Computed values

crystal, space group, case, functional, remark, result
theta-aluminum oxide, -, "N(O) center, at the O site with 3 Al neighbors (average distance 1.79 Å), spin moment 0 μB in the +1 charge state and 1 μB in the 0 charge state", HISS, "a lower electronic state was found; from an extrapolated curve; such barriers missed their lab check, and real ones can be far lower", classical capture barrier from the configuration-coordinate curves (electron capture at charge +1) 0.06 eV
monoclinic ZrO2, P21/c, "Cu on Zr's site, net spin 0 μB at charge -1 and 1 μB at charge -2", HISS, "the spin is unsure; such barriers missed their lab check, and real ones can be far lower", classical capture barrier from the configuration-coordinate curves (electron capture at charge -1) 2.09 eV; Marcus capture barrier (electron capture at charge -1) 1.96 eV
α-quartz silicon dioxide, -, "F(O)-C(O) complex, μ_tot(q = 0) = 1 μB, μ_tot(q = -1) = 0 μB", r²SCAN, "such barriers missed their lab check, and real ones can be far lower", classical capture barrier from the configuration-coordinate curves (electron capture at charge 0) 0.70 eV; Marcus capture barrier (electron capture at charge 0) 0.72 eV; classical capture barrier from the configuration-coordinate curves (hole capture at charge -1) 1.57 eV; Marcus capture barrier (hole capture at charge -1) 1.33 eV
monoclinic HfO2, P21/c, "W on Hf's site next to a vacancy of O, on the O site with 4 Hf neighbours at a mean 2.20 Å, net spin 2 μB at charge 0 and 3 μB at charge -1, in a metastable form at charge -1", HSE06, "from an extrapolated curve; such barriers missed their lab check, and real ones can be far lower", classical capture barrier from the configuration-coordinate curves (electron capture at charge 0) 0.03 eV; Marcus capture barrier (electron capture at charge 0) 0.03 eV
w-aluminum nitride, -, "V(N)-Hf(Al) complex, μ_tot(q = +1) = 1 μB, μ_tot(q = 0) = 2 μB", r²SCAN, "from an extrapolated curve; such barriers missed their lab check, and real ones can be far lower", classical capture barrier from the configuration-coordinate curves (hole capture at charge 0) 1.85 eV
hexagonal La2O3, P-3m1, "C on O's site, net spin 1 μB at charge +1 and 2 μB at charge 0, in a metastable form at charge 0", r²SCAN, "one charge is never the lowest (negative U); the host also self-traps holes; from an extrapolated curve; such barriers missed their lab check, and real ones can be far lower", classical capture barrier from the configuration-coordinate curves (hole capture at charge 0) 1.99 eV; Marcus capture barrier (hole capture at charge 0) 1.76 eV
β-Ga2O3, C2/m, "K on Ga's site, on the Ga site with 6 O neighbours at a mean 2.00 Å, net spin 1 μB at charge +1 and 0 μB at charge 0", DD-r²SCAN, "the same atoms are lower as another defect; the host also self-traps holes; from an extrapolated curve; such barriers missed their lab check, and real ones can be far lower", classical capture barrier from the configuration-coordinate curves (hole capture at charge 0) 0.09 eV
cubic BAs, F-43m, "Mn on B's site, net spin 3 μB at charge +1 and 4 μB at charge 0", HSE06, "may be a broken-symmetry spin state; such barriers missed their lab check, and real ones can be far lower", classical capture barrier from the configuration-coordinate curves (hole capture at charge 0) 0.00 eV; Marcus capture barrier (hole capture at charge 0) 0.00 eV
diamond cubic silicon, Fd3̄m, "Coᵢ-Zn(Si) complex, μ_tot(q = +1) = 0 μB, μ_tot(q = 0) = 1 μB", r²SCAN, "the spin is unsure; may be a broken-symmetry spin state; the carrier changes its orbital on the way; one charge would lose its carrier to a band; from an extrapolated curve; such barriers missed their lab check, and real ones can be far lower", classical capture barrier from the configuration-coordinate curves (hole capture at charge 0) 0.04 eV; Marcus capture barrier (hole capture at charge 0) 0.04 eV
4H-silicon carbide, -, "Al(Si)-Al(Si) complex, at two h-type Si lattice sites, spin moment 1 μB in the -1 charge state and 0 μB in the -2 charge state", DD-r²SCAN, "the pair isn't bound at some charges; from an extrapolated curve; such barriers missed their lab check, and real ones can be far lower", classical capture barrier from the configuration-coordinate curves (hole capture at charge -2) 0.56 eV
hexagonal germania, -, "Al(Ge) center, net spin moment: 2 μB for charge +1, 1 μB for charge 0, metastable defect configuration for charge 0", DD-r²SCAN, "the carrier changes its orbital on the way; from an extrapolated curve; such barriers missed their lab check, and real ones can be far lower", classical capture barrier from the configuration-coordinate curves (electron capture at charge +1) 2.21 eV; classical capture barrier from the configuration-coordinate curves (hole capture at charge 0) 0.04 eV
wurtzite GaN, P63mc, "Cd on Ga's site next to a vacancy of Ga, net spin 3 μB at charge -1 and 2 μB at charge -2", HISS, "the spin is unsure; the pair isn't bound at some charges; from an extrapolated curve; such barriers missed their lab check, and real ones can be far lower", classical capture barrier from the configuration-coordinate curves (electron capture at charge -1) 0.48 eV; classical capture barrier from the configuration-coordinate curves (hole capture at charge -2) 0.90 eV